Simulation summary

| compound | symmetry | system | method | remark | result | experiment |
|---|---|---|---|---|---|---|
| alpha-PbO | - | +3% equibiaxial strain in (110) | rVV10 | - | strain energy E_s 9.525 meV/atom; mean in-plane normal stress in the tension-positive convention 2.300 GPa | - |
| Cd1 Cu2 Mg1 O4 | R3m | - | HSE | - | maximum atom-resolved spin moment 0.769 μ_B | - |
| Au1 Mg1 Se4 Zn2 | I-42m | +1.2% equibiaxial strain in (001) | r2SCAN+SOC | - | computed band gap E_g 0.00 eV | - |
| Au1 Pd2 Zr1 | I4/mmm | - | r²SCAN | without LO-TO splitting | highest-frequency Γ mode without LO–TO splitting 177 cm⁻¹ | - |
| MgGeP2 | I-42d | at 1.5 GPa | LDA+SOC | - | computed band gap E_g 1.17 eV | MgGeP2 (sphalerite, F-43m) at ambient pressure: band gap = 2.0 eV |
| La1 O8 V2 Y1 | I-4 | -3% equibiaxial strain in (100) | GGA-PBEsol | - | min. optical phonon freq. at Γ (imag. as negative) 109.3 cm⁻¹; direction-averaged optical dielectric constant 5.160; mean long-wavelength refractive index 2.272 | - |
| H1 Sb1 Sr1 Zn1 | P3m1 | - | GGA-PBEsol | - | min. optical phonon freq. at Γ (imag. as negative) 110.7 cm⁻¹; direction-averaged optical dielectric constant 11.71; mean long-wavelength refractive index 3.422 | - |
| La2Pd3 | Immm | - | PBEsol+SOC | - | D(E) averaged from about 0.2 eV below to about 0.2 eV above E_F 0.721 states/eV per atom | - |
| F2 Fe2 O1 Pb2 S2 | I4/mmm | -1% equibiaxial strain in (001) | BEEF-vdW | - | net spin moment 0.88 Bohr magnetons per atom | - |
| Cd3HgSSeTe2 | Amm2 | - | SCAN | doubtful: it includes the strain energy of another functional's geometry | heat of formation -0.46 eV/atom | - |
| Ba1 O6 Pd1 Sr1 Zr1 | F-43m | - | LC-ωPBE | - | Hill-averaged shear modulus G_H 111.0 GPa; Young's modulus (Voigt–Reuss–Hill average) 278.4 GPa; highest Γ-point phonon frequency of the simulation cell 842.8 cm⁻¹; Poisson's ratio (Voigt–Reuss–Hill average) 0.254; longitudinal sound velocity v_l (polycrystalline) 7.148 km s⁻¹; transverse wave speed c_T in a polycrystalline solid 4.104 km s⁻¹ | - |
| Cu1 Pd2 Zr1 | I4/mmm | - | GGA-PBEsol | - | Debye characteristic temperature from elastic data 351.4 K | - |